compound, case, theory, length of the O–H bond [Å], distance from O to its nearest bonded Hf neighbour [Å], distance from O to its farthest bonded Hf neighbor [Å]
"hydroxylated monoclinic HfO2(-111), with 2.3 terminal OH and 2.3 bridging OH per nm²", "surface O atom (bonded to H and 2 Hf; 0.3 Å below the adsorbate-free surface's top heavy atom) beside intact adsorbed CO, coverage 0.76 per nm²", r²SCAN+rVV10, 0.96, 2.19, 2.29